First-principles data

r²SCAN predicts that Ag5Se2F (Cm) has an Ag–F nearest-neighbor distance of 2.34 angstrom and an Ag–Se nearest-neighbor distance of 2.60 angstrom. r²SCAN gives Zr2PdSb (P21/m) a Pd–Sb nearest-neighbor distance of 2.73 angstrom, a Zr–Pd nearest-neighbor distance of 2.73 angstrom and a Zr–Sb nearest-neighbor distance of 2.91 angstrom.